Calculated properties

r2SCAN+rVV10 predicts that AlAs2Fr2Li in Ibam, #72 has a per-atom electron population of the occupied Al(3p) states of 1.9, a per-atom electron population of the occupied As(4s) states of 1.6, a band center ε_4s − E_VBM of occupied As states of -9.66 eV, a per-atom electron population of the occupied As(4p) states of 4.4 and a band center ε_4p − E_VBM of occupied As states of -1.48 eV.
r2SCAN+rVV10 gives C9H6F3N in P21/c, #14 a per-atom electron population of the occupied F(2p) states of 5.3 and a band center ε_2p − E_VBM of occupied F states of -5.49 eV.
r²SCAN predicts that AgCaSSe2Y in Cmcm, #63 has a per-atom electron population of the occupied Ag(4d) states of 9.7, a band center ε_4d − E_VBM of occupied Ag states of -4.14 eV, a per-atom electron population of the occupied Y(4d) states of 1.9, a per-atom electron population of the occupied Se(4p) states of 4.9, a band center ε_4p − E_VBM of occupied Se states of -2.21 eV and a per-atom electron population of the occupied S(3p) states of 5.0.
r²SCAN gives N2O3Zr3 in Cmc21, #36 a per-atom electron population of the occupied Zr(4d) states of 1.9, a band center ε_4d − E_VBM of occupied Zr states of -3.30 eV, a per-atom electron population of the occupied O(2p) states of 4.9, a band center ε_2p − E_VBM of occupied O states of -3.74 eV, a per-atom electron population of the occupied N(2p) states of 4.2 and a band center ε_2p − E_VBM of occupied N states of -1.40 eV.
r²SCAN gives ErGaIr in Pnma, #62 a per-atom electron population of the occupied Ga(4p) states of 2.2 and an occupied Ga 4p band center relative to the Fermi level of -3.27 eV.
r²SCAN predicts that Mg3Pd3Au2 in Pmmm has a per-atom electron population of the occupied Pd(4d) states of 9.6, an occupied Pd 4d band center relative to the Fermi level of -2.85 eV, a per-atom electron population of the occupied Au(5d) states of 9.8 and an occupied Au 5d band center relative to the Fermi level of -4.99 eV.
r²SCAN gives Ag2TeO4 in Pbam a per-atom electron population of the occupied Ag(4d) states of 9.9, an occupied Ag 4d band center relative to the Fermi level of -1.70 eV, a per-atom electron population of the occupied Te(5s) states of 0.8, an occupied Te 5s band center relative to the Fermi level of -10.76 eV, a per-atom electron population of the occupied Te(5p) states of 1.3 and an occupied Te 5p band center relative to the Fermi level of -6.61 eV.
r²SCAN predicts that GaPdPt2 in Fmmm, #69 has a per-atom electron population of the occupied Pt(5d) states of 9.0, an occupied Pt 5d band center relative to the Fermi level of -3.12 eV, a per-atom electron population of the occupied Pd(4d) states of 9.2, an occupied Pd 4d band center relative to the Fermi level of -2.98 eV, a per-atom electron population of the occupied Ga(4s) states of 1.2 and an occupied Ga 4s band center relative to the Fermi level of -7.03 eV.
r²SCAN predicts that InIrMg3 in P21/m, #11 has a per-atom electron population of the occupied Ir(5d) states of 8.6, an occupied Ir 5d band center relative to the Fermi level of -2.27 eV, a per-atom electron population of the occupied In(5s) states of 1.4, an occupied In 5s band center relative to the Fermi level of -5.97 eV, a per-atom electron population of the occupied In(5p) states of 3.0 and an occupied In 5p band center relative to the Fermi level of -3.05 eV.
r²SCAN predicts that Ce2Li3PuS6 in C2/m, #12 has a per-atom electron population of the occupied Ce(5d) states of 1.8, a per-atom electron population of the occupied Ce(4f) states of 1.2, a band center ε_4f − E_VBM of occupied Ce states of -0.35 eV, a per-atom electron population of the occupied Pu(6d) states of 2.0, a per-atom electron population of the occupied Pu(5f) states of 5.3 and a band center ε_5f − E_VBM of occupied Pu states of -1.20 eV.
r²SCAN gives Mn5C2 in C2/c a per-atom electron population of the occupied Mn(3d) states of 5.6, an occupied Mn 3d band center relative to the Fermi level of -2.89 eV, a per-atom electron population of the occupied C(2p) states of 3.6 and an occupied C 2p band center relative to the Fermi level of -5.01 eV.
r²SCAN gives Fe3IrPt4 in Pmma, #51 a per-atom electron population of the occupied Fe(3d) states of 6.5, an occupied Fe 3d band center relative to the Fermi level of -3.41 eV, a per-atom electron population of the occupied Ir(5d) states of 8.0, an occupied Ir 5d band center relative to the Fermi level of -3.34 eV, a per-atom electron population of the occupied Pt(5d) states of 9.0 and an occupied Pt 5d band center relative to the Fermi level of -3.90 eV.
r2SCAN+rVV10 gives BaIrSr3 in Cmcm, #63 a per-atom electron population of the occupied Ba(5p) states of 6.0, an occupied Ba 5p band center relative to the Fermi level of -14.16 eV, a per-atom electron population of the occupied Ir(5d) states of 8.9 and an occupied Ir 5d band center relative to the Fermi level of -1.79 eV.
r²SCAN gives AuI4NaO12 in P1, #1 a per-atom electron population of the occupied Au(5d) states of 8.8, a band center ε_5d − E_VBM of occupied Au states of -3.40 eV, a per-atom electron population of the occupied I(5p) states of 2.3, a band center ε_5p − E_VBM of occupied I states of -4.89 eV, a per-atom electron population of the occupied O(2p) states of 4.9 and a band center ε_2p − E_VBM of occupied O states of -2.28 eV.
r²SCAN predicts that GaIn2Ru2 in P4/mbm, #127 has a per-atom electron population of the occupied Ga(4s) states of 1.1, an occupied Ga 4s band center relative to the Fermi level of -6.71 eV, a per-atom electron population of the occupied Ga(4p) states of 1.9 and an occupied Ga 4p band center relative to the Fermi level of -3.70 eV.
r²SCAN predicts that Au6Ba2Sn3 in P-62m, #189 has a per-atom electron population of the occupied Sn(5p) states of 3.2 and an occupied Sn 5p band center relative to the Fermi level of -2.98 eV.
r²SCAN predicts that Zn3Sb4O6F6 in I-43m has a per-atom electron population of the occupied O(2p) states of 5.1, a band center ε_2p − E_VBM of occupied O states of -2.92 eV, a per-atom electron population of the occupied F(2p) states of 5.8 and a band center ε_2p − E_VBM of occupied F states of -2.64 eV.
r²SCAN predicts that BMoW2 in Cmcm, #63 has a per-atom electron population of the occupied W(5d) states of 4.8, an occupied W 5d band center relative to the Fermi level of -3.21 eV, a per-atom electron population of the occupied Mo(4d) states of 5.2, an occupied Mo 4d band center relative to the Fermi level of -2.85 eV, a per-atom electron population of the occupied B(2p) states of 2.6 and an occupied B 2p band center relative to the Fermi level of -4.29 eV.
r²SCAN gives Pd9TiZn2 in P4/mmm, #123 a per-atom electron population of the occupied Ti(3d) states of 2.7, an occupied Ti 3d band center relative to the Fermi level of -2.49 eV, a per-atom electron population of the occupied Pd(4d) states of 9.4, an occupied Pd 4d band center relative to the Fermi level of -2.74 eV, a per-atom electron population of the occupied Zn(3d) states of 10 and an occupied Zn 3d band center relative to the Fermi level of -6.88 eV.
r²SCAN gives Ba4GaO in P21/m, #11 a per-atom electron population of the occupied O(2p) states of 5.3 and an occupied O 2p band center relative to the Fermi level of -3.76 eV.
r2SCAN+U gives Bi2MoSbO8 in Cmmm a per-atom electron population of the occupied Bi(6s) states of 1.8, a band center ε_6s − E_VBM of occupied Bi states of -8.48 eV, a per-atom electron population of the occupied Bi(6p) states of 1.2, a band center ε_6p − E_VBM of occupied Bi states of -4.81 eV, a per-atom electron population of the occupied Mo(4d) states of 3.5 and a band center ε_4d − E_VBM of occupied Mo states of -4.41 eV.
r²SCAN predicts that La2RuZn16 in R3m, #160 has a per-atom electron population of the occupied Zn(3d) states of 10 and an occupied Zn 3d band center relative to the Fermi level of -7.54 eV.
r2SCAN+rVV10 gives AlBrS in C2/m, #12 a per-atom electron population of the occupied Al(3p) states of 1.6, a per-atom electron population of the occupied S(3p) states of 4.7, a band center ε_3p − E_VBM of occupied S states of -2.43 eV, a per-atom electron population of the occupied Br(4p) states of 5.4 and a band center ε_4p − E_VBM of occupied Br states of -1.57 eV.
r2SCAN+rVV10 predicts that Au2SbTe2 in P-3m1 has a per-atom electron population of the occupied Au(5d) states of 9.6, an occupied Au 5d band center relative to the Fermi level of -4.85 eV, a per-atom electron population of the occupied Sb(5s) states of 1.9, an occupied Sb 5s band center relative to the Fermi level of -9.20 eV, a per-atom electron population of the occupied Sb(5p) states of 3.3 and an occupied Sb 5p band center relative to the Fermi level of -3.44 eV.